DFT results

Re$_{3}$Mo$_{4}$W$_{4}$Si$_{22}$ in #12 by DFT-r2SCAN -> enthalpy of formation -0.35 eV atom⁻¹